DFT results

DD-PBE0 run on interstitial O in non-crystalline Ga2O3, averaged across sites (remark: a learned potential made the glass; not checked against measurements; it may sooner change its charge at most sites; a lower hop is often missed) finished: lowest single-hop barrier (charge 0, the O-O bond passes to another pair of O) = 1.61 eV
HSE06 (relaxed in HSE06) run on F_O defect in a-In-Zn-O (In/Zn = 1/2), averaged across sites (remark: a learned potential made the glass; not checked against measurements; a lower hop is often missed; one hop doesn't show how mobile it is) finished: lowest single-hop barrier (charge +1, F moves to another place) = 1.18 eV
r2SCAN meta-GGA run on interstitial O in a non-crystalline In-Ga-Zn mixed oxide (In:Ga:Zn = 1:2:1 by moles of metal), averaged across sites (remark: a learned potential made the glass; not checked against measurements; it may sooner change its charge at some sites; a lower hop is often missed) finished: lowest single-hop barrier (charge -2, the spare oxide ion moves on) = 0.85 eV
HISS run on interstitial H in amorphous In-Ga-Mg oxide (In:Ga:Mg = 1:1:1), mean over sites (remark: a learned potential made the glass; not checked against measurements; in r2SCAN it would probably ionise first at some sites) finished: lowest single-hop barrier (charge -1, H moves among the metals) = 0.94 eV
HISS run on interstitial O in a non-crystalline In-Ga-Zn mixed oxide (In:Ga:Zn = 4:1:1 by moles of metal), averaged across sites (remark: a learned potential made the glass; not checked against measurements; it may sooner change its charge at most sites; a lower hop is often missed) finished: lowest single-hop barrier (charge -2, the spare oxide ion moves on) = 1.13 eV, lowest single-hop barrier (charge 0, the O-O bond passes to another pair of O) = 1.75 eV
HSE06 (relaxed in HSE06) run on V_O in amorphous In-Y-O (In:Y = 5:1 at. ratio), averaged across sites (remark: a learned potential made the glass; not checked against measurements) finished: lowest single-hop barrier (charge +2, the vacancy moves) = 0.66 eV
r2SCAN meta-GGA run on H2_i molecule in a-In-Ga-Zn-O at an In:Ga:Zn atomic ratio of 3:2:1, average over sites adjacent to voids (remark: a learned potential made the glass; not checked against measurements) finished: lowest single-hop barrier (charge 0, H2 moves to another place) = 0.94 eV
HSE06 hybrid DFT run on V_O in a-In-Ga-Zn-O (In:Ga:Zn = 2:1:2), mean value for 3 oxygen sites, each adjacent to 1 indium, 1 gallium and 1 zinc atoms (remark: a learned potential made the glass; not checked against measurements) finished: lowest single-hop barrier (charge +2, the vacancy moves) = 0.84 eV
HISS run on an O vacancy holding one H in amorphous In-Ge oxide (In:Ge = 5:1), mean over sites (remark: a learned potential made the glass; not checked against measurements; in r2SCAN it would probably ionise first at some sites) finished: lowest single-hop barrier (charge +1, H moves among the metals) = 1.40 eV, lowest single-hop barrier (charge +1, from H on metal to a hydroxyl) = 1.25 eV
HISS run on F_O defect in a-In-Ga-O (In/Ga = 1/2), averaged across sites (remark: a learned potential made the glass; not checked against measurements; a lower hop is often missed; one hop doesn't show how mobile it is; the sites that gave a value needn't be typical) finished: lowest single-hop barrier (charge +1, F moves to another place) = 1.79 eV